DFT results

Within DFT-PBE, tetragonal PbTl2F4 (I4/mmm) is found to have a computed minimum direct energy gap of 3.85 eV.
Within DFT-PBE, monoclinic TaTiLaO6 (C2/c) is found to have a ρ of 6.18 g/cc and a cohesive energy (E_coh) of 7.22 eV atom⁻¹.